Calculations on Cd2 Hg2 Se1 Te3 (P3m1, no. 156) with DFT (PBEsol) (remark: without LO-TO splitting) yield an ω_max(Γ) of 165 cm^-1.
Calculations on Ta2Mn2Ir3Rh (Fmmm) with HSE12 (remark: without LO-TO splitting) yield an ω_max(Γ) of 260 cm^-1.
Calculations on Cd1 Mg1 Se2 (Pmc2₁, no. 26) with HSE06 hybrid DFT (remark: without LO-TO splitting) yield an ω_max(Γ) of 285 cm^-1.
With r2SCAN meta-GGA, we obtain for Au2 Bi1 Cs4 Sb1 (Amm2, no. 38) (remark: without LO-TO splitting) an ω_max(Γ) of 163 cm^-1.
With PET-MAD-S 1.6 (machine-learned potential), we obtain for SrMgAl4 (P6/mmm) (+1% uniaxial strain along [11-20]) (remark: without LO-TO splitting) an ω_max(Γ) of 316 cm^-1.
With r2SCAN meta-GGA, we obtain for CsRbAuF6 (Cm) (+2% biaxial strain in the (010) plane) (remark: without LO-TO splitting) an ω_max(Γ) of 574 cm^-1.
Calculations on Hf1 Se2 Te2 Ti1 (P3m1, no. 156) with rev-vdW-DF2 (remark: without LO-TO splitting) yield an ω_max(Γ) of 279 cm^-1.
Calculations on K2HfF4BrCl (Cm) (at 6 GPa) with r2SCAN meta-GGA (remark: without LO-TO splitting) yield an ω_max(Γ) of 593 cm^-1.
With PET-OMat-S (machine-learned potential), we obtain for Al2 Mo1 Zn1 (I-4m2, no. 119) (remark: without LO-TO splitting) an ω_max(Γ) of 344 cm^-1.
With r2SCAN meta-GGA, we obtain for MgLuCuP2 (P3m1) (remark: without LO-TO splitting) an ω_max(Γ) of 367 cm^-1.
Calculations on B2 Ti2 Zr1 (I4/mmm, no. 139) with DFT (PBEsol) (remark: without LO-TO splitting) yield an ω_max(Γ) of 779 cm^-1.
With PET-MAD-S 1.6 (machine-learned potential), we obtain for Ga5N2P3 (R3m) (remark: without LO-TO splitting) an ω_max(Γ) of 644 cm^-1.